Computed values

NbV4Mn5 (P4/mmm, tetragonal), (101)-oriented surface, 5.6 Å thick by HSEsol -> WF 3.97 eV
IrGe (Pnma), (110) surface, 9.0 Å film by HSE03 -> WF 4.68 eV
Mg8La (I4/mmm, tetragonal), (110)-oriented surface, 13.6 Å thick by optB88-vdW -> WF 3.47 eV
Y2OBr2 (C2/m, monoclinic), 2D form, N = 2 layers by LDA -> WF 4.50 eV
Sc3Mo4 (I4/mmm, tetragonal), (100)-oriented surface, 6.3 Å thick by HSE06 -> WF 3.53 eV
RuNi2Cu2 (R-3m, rhombohedral), (11-20)-oriented surface, 7.7 Å thick by WC -> WF 4.37 eV
YbCuBi (P63mc), (10-10) surface, 11.9 Å film by r2SCAN -> WF 4.05 eV
Y4AgAl3 (P4/mmm, tetragonal), (110)-oriented surface, 7.5 Å thick by HSE06 -> WF 3.59 eV
LiAg3Ru2O6 (C2/m, monoclinic), (010)-oriented surface, 13.3 Å thick by PBEsol (remark: doubtful: the cell isn't fully relaxed) -> WF 4.99 eV
CoNi3Cu2, (0001)-oriented film, ≈12 Å thick, Ni → Ru substitution at the outermost Ni sites by r2SCAN -> WF 5.53 eV
CaRhSn2 (Cmcm, orthorhombic), (001)-oriented surface, 14.9 Å thick by SCAN+rVV10 -> WF 4.14 eV
CaRhSb2 (P4/nmm), (100) surface, 8.6 Å film by r2SCAN -> WF 3.95 eV